Calculated properties

crystal & system & theory & remark & result \\
\hline
freestanding ZrO$_{2}$ membrane with (001) faces and 6 cation layers, derived from the tetragonal P42/nmc polymorph & indexed with a = 3.6 Å, b = 3.6 Å, c = 5.2 Å, O adatoms in a peroxo configuration, 2 per 26 Å² cell on each face & PBEsol on r²SCAN+rVV10 geometries & not checked against measurements & surface energy σ (mean of both faces, relative to the crystal and free O2 at 0 K) 1.63 J m⁻²; E$_{form}$ from bulk monoclinic P21/c and free molecular O$_{2}$ at 0 K 515.8 meV per cation; bulk energy of the parent phase with respect to monoclinic P21/c bulk 78.7 meV per cation; ΔE$_{rxn}$ for bare film + O$_{2}$ → surface peroxide, per O added (negative if exothermic) 0.219 eV; unsigned vacuum potential jump ΔV$_{vac}$ between opposite faces 0.00 eV \\
a free-standing (100) film of 6 cation layers cut from non-polar orthorhombic (Pbcn) HfO2 & indexed on a 4.9 × 5.7 × 5.2 Å cell, in-plane lattice relaxed, with areas as cut, bare & r²SCAN+rVV10 & not checked against measurements & surface energy σ (mean of both faces) 2.28 J m⁻²; relative energy with the bulk monoclinic (P21/c) phase set to zero 826.0 meV per cation; bulk energy of the parent phase with respect to monoclinic P21/c bulk 120.4 meV per cation; unsigned vacuum potential jump ΔV$_{vac}$ between opposite faces 0.00 eV \\